DFT results

Crystal; Symmetry; Case; Functional; Remark; Isotropic ⁹¹Zr hyperfine coupling a [MHz]
monoclinic ZrO2; P21/c; Cl on O's site next to a vacancy of O, charge -2, spin 1/2, on the O site with 4 Zr at a mean 2.21 Å and the O site with 3 Zr at a mean 2.09 Å, about C1 symmetry, nucleus: Zr with 7 O at 2.05 to 2.40 Å, 5.65 Å from the atom with the most spin; PBEsol on HSE06 geometries; "hardly checked against measurements for such a metal; much of the isotropic part may be the PAW potential's error; the isotropic part is numerically unsure by about 3 MHz; the orbital term is left out, and may be large; the isotropic part lacks core polarization"; -9.30